Ti₉SnO₂₀ (C2/m, No. 12), (010) facet / r2SCAN / specific surface energy 0.66 J m-2
Cr₂SiB₂ (Cmmm, No. 65), (010) facet, no spin / r2SCAN / specific surface energy 2.03 J m-2
Mg3NiO4 (R-3m) / r2SCAN (remark: the magnetic order is undecided) / maximum local magnetic moment 1.64 Bohr magnetons / saturation magnetisation μ_0M_s 0.32 T / energetic preference for ferromagnetism over the lowest-lying alternative ordering 0.0 meV per magnetic atom
Cd₃Se₂S (Cc, No. 9), (010) facet / r2SCAN+rVV10 / VBM depth below vacuum 6.04 eV
CuAu-I ordered InGaAs2 (P-4m2) / Boltzmann equation in r2SCAN / Wigner coherence term as a fraction of the total lattice thermal conductivity at 300 K (r2SCAN, Boltzmann transport) 0.24 % / anisotropy factor κ_lat(max)/κ_lat(min) at T = 300 K from the BTE with the r2SCAN meta-GGA 1.15 / smallest principal value of the lattice thermal conductivity tensor at 300 K from the Boltzmann transport equation with r²SCAN 19.32 W/(m·K) / average phonon linewidth-to-frequency ratio at 300 K from the Boltzmann transport equation with r2SCAN 0.80 % / isotropic average of the lattice thermal conductivity at 300 K at the r2SCAN level 21.2 W/(m·K); vs measured: In0.5Ga0.5As (alloy, F-43m): thermal conductivity 0.05 W/(cm K) (polycrystal, lattice part, minimum of the alloy series)
Rb6AlSb3 (P21/m) / r2SCAN / electronic part of the relative permittivity at the r²SCAN level 6.10
MgSiAsP (I2₁2₁2₁, No. 24) / HSE06 / formation energy per atom -0.44 eV atom⁻¹
LaMnSi₂ (Cmcm, No. 63), (010) facet / r2SCAN / specific surface energy 1.47 J m-2